DFT-r2SCAN run on B interstitial at the Al-terminated θ-CuAl2(001)–Ta-terminated WC-type TaN(0001) coincidence interphase boundary, solute coverage 1 atom per 1.08 nm², 3:15 coincidence cell, 15° rotation, TaN strained 0.1% and -3.7% (remark: not checked against measurements; an idealized interface, with no sites tried inside the TaN) finished: segregation energy from an interstitial site in bulk CuAl2 (negative if bound) (most stable site) = -0.61 eV